When monoclinic Hf1 O4 Zr1 (P21/c, No. 14) is calculated with DFT (r2SCAN), the formation energy per atom is -3.72 eV/atom.